First-principles data

At the N12 level, the Inᵢ× defect in Y₃PdIn₅ [P31m, trigonal] (27-atom cell, chemical potentials of the pure elements) (remark: doubtful: it includes the strain energy of another functional's geometry) shows an energy of formation of 1.93 eV.
According to r2SCAN meta-GGA, a neutral In-on-As antisite (site 3 of 5) in In4Ga4P3As5 [P3m1] (48-atom cell) has a mean outward relaxation of the nearest neighbours around the defect of 0.114 Å and a largest displacement of a host atom of 0.250 Å.
According to WC, SnGePt2O8 [Immm] has a V/N of 10.8 Å³ per atom.
At the HSE06 hybrid DFT level, the (100) surface plane of Ga₃Al₂P₃Sb₂ [Imm2, orthorhombic] (d_slab = 6.1 Å) shows an ionization potential of 5.60 eV.
According to r2SCAN meta-GGA, the Sb_{Fe} defect in perovskite strontium ferrate(IV) (substituted fraction x = 1/7) (remark: doubtful) has a substitution energy of -0.57 eV.
According to HISS, the (100) surface plane of InGa₃ [I4/mmm, tetragonal] (d_slab = 4.1 Å) (remark: doubtful) has a DOS near E_F (about ±0.2 eV) of 0.337 states/eV per atom.
At the DFT (PBEsol) level, the (010) surface of YScMn2CSi2 [Cm] (5.5 Å film) shows a net magnetization of 0.44 μ_B/atom.
At the HISS level, Ti5Ni3 [P4/mmm] shows a DOS near E_F (about ±0.2 eV) of 0.603 states/eV per atom.
According to HSE06 hybrid DFT, the W_{V} defect in HfV₆Ge₆ [P6/mmm, hexagonal] (substituted fraction x = 1/18) (remark: doubtful: it includes the strain energy of another functional's geometry) has a substitution energy of 1.14 eV.
At the DFT (PBEsol) level, the (110) surface plane of Sc₂PdZn₆ [C2/m, monoclinic] (d_slab = 9.5 Å) shows a DOS near E_F (about ±0.2 eV) of 0.581 states/eV per atom.
At the HSE06 hybrid DFT level, the V_{Au}× defect in BaPtAuAs₂ [P4/nmm, tetragonal] (30-atom supercell) shows a DOS near E_F (about ±0.4 eV) of 0.296 states/eV per atom.
At the r2SCAN meta-GGA level, the Tc_{Mn} defect in a sheet of Mn₂CoO₆ (substituted fraction x = 1/8) (remark: doubtful) shows a unit-cell parameter a of 4.936 Å, a thickness d from the bottommost to the topmost atom of 1.919 Å, a mean dopant–neighbour distance over the 6 closest atoms of 1.966 Å and a ΔA_atom/A_atom of 1.278 %.